First-principles data

Br impurity at the Σ9 (114)[1-10] symmetric tilt grain boundary in body-centered cubic Mo (one solute per 0.84 nm² of boundary area) was studied in RPBE (remark: the same calculation in r2SCAN missed its lab check), where its impurity segregation energy from substitutional solution in bulk molybdenum, energetically most favourable site (negative if bound) equals -1.56 eV.